Computed values

Calculations on substitutional vanadium on the Sn site in strontium orthostannate [P42/ncm] (site fraction 1/4) with r²SCAN yield a net spin moment of the cell of 1 μB and a largest spin moment on one atom of 0.850 μB.